DFT results

| Formula | Space group | Case | Functional | Remark | Spin density integrated over the atom's Voronoi cell [electrons] |
|---|---|---|---|---|---|
| 4H-SiC | P63mc | O on C's site next to Si on C's site, 4H polytype, charge +1, spin 1/2, on the hexagonal site of C and the quasi-cubic site of C, about Cs symmetry, nucleus: Si with 3 C at 1.87 Å, with the most spin | r2SCAN on HSE06 geometries | this charge is never the stable one | 0.485 |
| baddeleyite-type hafnium oxide | - | S-F pair (S$_\text{O}$–F$_\text{O}$), charge 0, spin 1/2, on the O site with 3 Hf at a mean 2.08 Å and the O site with 3 Hf at a mean 2.08 Å, about C1 symmetry, nucleus: Hf with 7 O at 2.05 to 2.26 Å, 3.17 Å from the atom with the most spin | r2SCAN on HSE06 geometries | this charge is never the stable one | 0.139 |